DFT results

r2SCAN+rVV10 predicts that a Hf atom (bonded to O and 11 C, and to O of the surface) of intact adsorbed Hf(MeCp)2Me(OMe) on monoclinic ZrO2(-111) hydroxylated to 4.5 bridged OH groups/nm² (adsorption density 0.75 nm⁻²) has a hafnium–oxygen bond length of 2.22 Å, a shortest Hf–C bond length of 2.30 Å, a longest Hf–C bond length of 2.69 Å, a bond length between adsorbate Hf and surface O of 2.26 Å and a height h above the top non-H atom of the adsorbate-free slab of 2.1 Å.